| Formula | Symmetry | Case | Method | Spread of the onset of absorption between polarisations [eV] | Absorption coefficient at 589 nm [per μm] | Limiting solar efficiency of a film 500 nm thick [%] | Electronic permittivity by independent particles |
|---|---|---|---|---|---|---|---|
| Cs₂Ag₂ZrTe₄ | C222 | gap: HSE06, wavelength: 589, thickness: 500 | r2SCAN with independent particles and HSE06's gap | 0.34 | 0.00 | 10.6 | 6.46 |